Simulation summary

Within HSE06 on r2SCAN geometries, an In atom (neighbours O at 2.06, 2.10, 2.15 and 2.16 Å; nearest metal Zn at 2.91 Å; 1.86 Å from the defect) at an O vacancy holding one H (charge 0; as H on metal; the missing O was bonded to 1 In and 2 Zn; nearest metals Zn at 1.8 Å, In at 1.9 Å, Zn at 2.1 Å, Zn at 2.5 Å and Zn at 3.2 Å) in amorphous InGaZnO4 of low density (5.24 g/cm³) (remark: a learned potential made the glass; this form is never the stable one in HSE06) is found to have a net s spin on the atom (in its PAW sphere) of 0.038 electrons, a net p spin on the atom (in its PAW sphere) of 0.037 electrons and a net d spin on the atom (in its PAW sphere) of 0.022 electrons.